Computed values

When gaseous TeHEt (name: ethylhydridotellurium) is calculated with ωB97X-D3(BJ), the net atomic charge of tellurium in the Hirshfeld scheme is 0.03 e, the Hirshfeld charge of the monatomic H ligand on the Te center is 0.00 e and the total Hirshfeld charge of the C₂H₅ ligand is -0.03 e.